DFT results

1. AgNpO2(SeO3) [P-1]: r2SCAN shifted to the HSE06 gap RI (long-wavelength limit) 1.97, ε∞ 3.88, index of refraction at 589 nm 2.01, optical anisotropy Δn in the long-wavelength limit 0.124, Δn at 589 nm 0.130, Vd 35
2. KCa2ReN4 [Pmn21]: HSE computed minimum direct band gap 4.11 eV, bandgap calculated with spin–orbit coupling (SOC) 3.96 eV, computed minimum direct band gap with spin-orbit coupling 4.09 eV
3. HfNbTi₆ [Amm2]: r²SCAN mean atoms-in-molecules (AIM) basin volume for Hf 22.7 Å³, mean atoms-in-molecules (AIM) basin volume for Ti 15.6 Å³, mean atoms-in-molecules (AIM) basin volume for Nb 27.9 Å³
4. Ba₄OP₂ [I4/mmm]: r2SCAN+rVV10 main component Vzz of the EFG tensor at P -3.22 ×10²¹ V/m², electric field gradient asymmetry η at the phosphorus nucleus 0.00, main component Vzz of the EFG tensor at O 5.30 ×10²¹ V/m², electric field gradient asymmetry η at the oxygen nucleus 0.00, O NQCC (absolute value) 3.28 MHz, highest ν_NQR(O) 0.984 MHz
5. HgILi [Cmcm]: r2SCAN+rVV10 computed minimum direct band gap with spin-orbit coupling 1.40 eV
6. K2TiO2S [C2/c]: r2SCAN shifted to the HSE06 gap photon energy at which the direct absorption coefficient reaches 1 μm⁻¹ 4.28 eV, computed absorption threshold measured from the band-gap energy 0.44 eV, photon energy at which the direct absorption coefficient reaches 10 μm⁻¹ 4.48 eV, absorption coefficient at 589 nm from direct transitions 0.00 per μm, theoretical maximum power conversion efficiency of a 0.5 μm thick solar cell from direct absorption 0.0 %
7. Mn₂Ni [I4₁/amd]: r²SCAN maximum spin moment within an atomic sphere 3.64 μ_B, avg. spin splitting (VBM − 1 eV to VBM) 0.227 eV, average spin splitting within 1 eV above the conduction band minimum 0.11 eV, maximum spin polarisation of the current 51 %, ΔE (lowest non-altermagnetic order minus lowest altermagnetic order) 3.2 meV per magnetic atom
8. Ca₃LaSb₃ [P2₁3]: r2SCAN+rVV10 Sb NQCC (absolute value) 94.3 MHz, highest ν_NQR(Sb) 25.5 MHz
9. BaLa₂PtTe₅ [P4/mbm]: HSE computed minimum direct band gap 0.67 eV, bandgap calculated with spin–orbit coupling (SOC) 0.66 eV, computed minimum direct band gap with spin-orbit coupling 0.66 eV
10. MoNdO₈Re [P2₁/c]: r²SCAN modulus of rigidity 17.6 GPa, tensile modulus 43.2 GPa, Poisson ratio (ν) 0.22, ρ 4.91 g cm⁻³, incompressibility K 24.9 GPa, A^U 0.81
11. ClINbS₂ [P1̄]: HSE computed minimum direct band gap 2.48 eV, bandgap calculated with spin–orbit coupling (SOC) 2.27 eV, computed minimum direct band gap with spin-orbit coupling 2.46 eV
12. AgAs₂CuRb₄ [C2/m]: r2SCAN+rVV10 K/G 2.40, longitudinal sound velocity 2.81 km s⁻¹, transverse elastic wave velocity vt 1.45 km s⁻¹, mean acoustic wave velocity 1.63 km s⁻¹, T_Debye 154 K, minimum lattice thermal conductivity 0.32 W/(m K)
13. BaGeO₈V₂ [P3̄]: r²SCAN hull distance 0.0 meV atom⁻¹, cohesion energy 5.75 eV per atom, ρ 4.27 g cm⁻³
14. CaFeCoSi2 [I-4m2]: r²SCAN resistivity–mean free path product along the worst axis 32.1 ×10⁻¹⁶ Ω m²
15. C19H18N2O [P-1]: r2SCAN+rVV10 volume per atom 9.0 Å³/atom
16. Na2ZrS3 [C2/m]: r²SCAN first-neighbor distance r(Zr–S) 2.57 angstrom, first-neighbor distance r(Na–S) 2.74 angstrom
17. BaH₆Hf [P2/c]: r²SCAN hull distance 0.0 meV atom⁻¹, cohesion energy 3.28 eV per atom, ρ 5.92 g cm⁻³, heat of formation with spin-orbit effects included -0.478 eV per atom
18. Ca₃Cd₂Ga [P3̄m1]: r²SCAN real part ε1 of the complex permittivity for 633 nm light -6.3, ε2 at 633 nm 10
19. FePS3 [P-1]: r²SCAN MFA critical temperature Tc 941 K, θCW 670 K, width of the magnon spectrum 232 meV, maximum magnon velocity v_max 14 km s⁻¹ [experiment: FePS3 (C2/m): Curie-Weiss temperature 104 K]
20. Br₆GdNa₃ [P2₁/c]: r2SCAN+rVV10 total magnetic moment per atom 0.70 μB per atom
21. Cl₅Np₂O₂ [C2/m], neptunium-237 Mössbauer spectra: r²SCAN Np isomer shift δ (vs. NpAl₂) -16 mm/s
22. Rb4PdPtAs2 [C2/m]: r2SCAN+rVV10 total magnetic moment per atom 0.13 μB per atom
23. Ag₂BiO₃ [Pnn2]: r²SCAN mean atoms-in-molecules (AIM) basin volume for Ag 18.9 Å³, mean atoms-in-molecules (AIM) basin volume for Bi 15.5 Å³, mean atoms-in-molecules (AIM) basin volume for O 12.7 Å³
24. Sr4Cu3In [Pmm2]: r²SCAN CIE L* 83, a* value -3, b* value 14, colour coordinate C* (CIELAB) 14